We ran PBEsol on diffusion of Ag along the Cu(111)–TaN(0001) coincidence boundary, with Ta-terminated WC-type TaN (domain-matched at 4:3 surface unit cells, 30° twist, TaN carrying strains of -0.6% and -0.6%) (remark: the same calculation in r2SCAN missed its lab check; an idealized interface) and found that its energy of the substitutional Ag above the most stable state of Ag there is 0.00 eV and its energy of the pair of substitutional Ag and a vacancy on Cu sites above the most stable state of Ag there is 0.51 eV.